Computed values

formula	space group	theory	total (electronic + ionic) dielectric constant
KAcO2	C2/c	DFT (r2SCAN)	19.8
CaMgGeO4	Pnma, no. 62	hybrid DFT (HSE06)	7.6
delafossite LaCuO2	R-3m, no. 166	DFT (r2SCAN)	12.3
Ra2ZnTeO6	Fm-3m, no. 225	DFT (r2SCAN)	21.9
BiThO3(IO3)	P21/c	r2SCAN+D4	30.3
SrCaNF	R3m	DFT (r2SCAN)	18.7
CaBeO2	I-42d, no. 122	DFT (r2SCAN)	13.9
Lu2ZrO5	I-4m2, no. 119	DFT (r2SCAN)	53.6
ZrBr2Cl2	Cmmm, no. 65	r2SCAN+rVV10	18.1
LiLaCdSb2	P3m1, no. 156	DFT (r2SCAN)	23.0
CuC4N3	Ima2, no. 46	r2SCAN+D4	4.5
K2Na3(CN2)2(N3)	P1, no. 1	DFT (r2SCAN)	8.0